## As<sub>2</sub>Se<sub>3</sub> with an amorphous structure, reaction As-Se + H2 → As-H + H-Se of one molecule with one As-Se bond, for one 2.44 Å As–Se bond chosen for its low-energy transition state, attacked As coordinated by 3 Se, leaving Se by 2 As, As–Se–As angle 84°
r2SCAN+rVV10 results
remark: this method missed its lab check on reaction energies; a learned potential made the glass
reaction free energy (25 °C, 1 bar of each gas): 0.70 eV
reaction free energy (400 °C, 1 bar of each gas): 1.14 eV
reaction free energy (900 °C, 1 bar of each gas): 1.73 eV

## Si<sub>2</sub>N<sub>2</sub>O with an amorphous structure, reaction Si-O + H2S → Si-SH + H-O of one molecule with one Si-O bond, attack on Si bonded to 1 O and 3 N, cleaving one typical 1.61 Å bond to O that bridges 2 Si at 163°
r2SCAN+rVV10 results
remark: this method missed its lab check on reaction energies; a learned potential made the glass; other bonds change too
reaction free energy (25 °C, 1 bar of each gas): 3.47 eV
reaction free energy (400 °C, 1 bar of each gas): 4.13 eV
reaction free energy (900 °C, 1 bar of each gas): 4.97 eV

## BPSG with an atomic ratio B:P:Si = 3:2:14 (modeled as Si<sub>28</sub>B<sub>6</sub>P<sub>4</sub>O<sub>75</sub>), reaction Si-O + HBr → Si-Br + H-O of one molecule with one Si-O bond, local geometry of one site picked for a low-energy final state: 1.6 Å bond from the attacked Si (4 O ligands) to the leaving O (bound to 1 B and 1 Si, 140° apart)
r2SCAN+rVV10 results
remark: this method missed its lab check on reaction energies; the glass is a bond-switching model
reaction free energy (25 °C, 1 bar of each gas): 0.43 eV
reaction free energy (400 °C, 1 bar of each gas): 1.02 eV
reaction free energy (900 °C, 1 bar of each gas): 1.79 eV

## GeO<sub>2</sub> with an amorphous structure, reaction Ge-O + CH3OH → Ge-OCH3 + H-O of one molecule with one Ge-O bond, single typical site: bond length 1.76 Å, Ge under attack with 4 O neighbors, departing O with 2 Ge neighbors and a bond angle of 126°
r2SCAN+rVV10 results
remark: this method missed its lab check on reaction energies; a learned potential made the glass; the attacked bond doesn't fully break
reaction free energy (25 °C, 1 bar of each gas): 0.86 eV
reaction free energy (400 °C, 1 bar of each gas): 1.58 eV
reaction free energy (900 °C, 1 bar of each gas): 2.49 eV

## Sc<sub>2</sub>O<sub>3</sub> with an amorphous structure, reaction Sc-O + HF → Sc-F + H-O of one molecule with one Sc-O bond, one reaction site selected for a low transition state, bond length 2.06 Å, 6 O on the attacked Sc, 4 Sc on the leaving O, angles to that bond at O of 98°, 103° and 145°
r2SCAN+rVV10 results
remark: this method missed its lab check on reaction energies; a learned potential made the glass; other bonds change too; the search is unsure in glasses with a metal; the molecule falls apart with no barrier; the attacked bond doesn't fully break
reaction free energy (25 °C, 1 bar of each gas): -1.29 eV
reaction free energy (400 °C, 1 bar of each gas): -0.74 eV
reaction free energy (900 °C, 1 bar of each gas): -0.03 eV